First-principles data

Within r2SCAN, Zn2ZrO4 (Fd-3m) is found to have a density of 5.795 g/cm^3, an average nearest-neighbour interatomic distance of 2.019 Å, a cell parameter a of 8.687 Å and a mean bond length between the Zr site and its 4 nearest neighbours of 1.980 Å.